Simulation summary

SnZn2SiO6 (space group R3) (+3.6% isotropic strain within the (11-20) plane) was studied in HSE, where its calculated band gap equals 3.42 eV.